Simulation summary

AgCu₃Se₂ (C2/m, no. 12) | DFT-LDA (remark: doubtful: it includes the strain energy of another functional's geometry) | formation energy per atom: -0.01 eV/atom
Mn₂SnV (P4/mmm, no. 123) | SevenNet-0 (machine-learned potential) | formation energy per atom: 0.00 eV/atom